Calculated properties

Ti2Al3, slab model of the (100) surface, about 8 Å thick ({110} on the underlying cubic axes) / GGA-PBEsol / N(E) within ~0.2 eV of E_F: 0.821 states/eV per atom
(100) VRhAs surface (#62), 9.1 Å film / GGA-PBEsol / N(E) within ~0.2 eV of E_F: 0.739 states/eV per atom / highest spin moment of any atom: 0.000 μ_B
(100) MnFe7 surface (#65), 4.2 Å film / HSE12s / N(E) within ~0.2 eV of E_F: 0.180 states/eV per atom / DOS spin polarization near E_F: 36.01 % / highest spin moment of any atom: 4.230 μ_B
Hf3Se2 (#139) / optB88-vdW / N(E) within ~0.2 eV of E_F: 0.328 states/eV per atom
(100) VW surface (#65), 4.6 Å film / HSE / N(E) within ~0.2 eV of E_F: 1.250 states/eV per atom
(110) TaNb3Ru4 surface (#123), 8.6 Å film / HSE / N(E) within ~0.2 eV of E_F: 0.656 states/eV per atom
(10-10) VCu2 surface (#191), 10.7 Å film / r²SCAN / N(E) within ~0.2 eV of E_F: 0.910 states/eV per atom
(11-20) Pd3AuSn6 surface (#166), 8.8 Å film / r²SCAN (remark: doubtful) / N(E) within ~0.2 eV of E_F: 0.407 states/eV per atom
(110) MoRu2 surface (#12), 5.2 Å film / r²SCAN / N(E) within ~0.2 eV of E_F: 1.108 states/eV per atom
(100) SrRh2Ga2 surface (#129), 8.7 Å film / HSE (remark: doubtful) / N(E) within ~0.2 eV of E_F: 0.293 states/eV per atom
Ru5Ir6Co (Immm), (001) surface, 11.3 Å film / r²SCAN / N(E) within ~0.2 eV of E_F: 1.020 states/eV per atom / DOS spin polarization near E_F: -11.27 % / highest spin moment of any atom: 1.991 μ_B
CrFeCoGa (#216) / HISS / N(E) within ~0.2 eV of E_F: 0.337 states/eV per atom / DOS spin polarization near E_F: 58.60 % / highest spin moment of any atom: 2.571 μ_B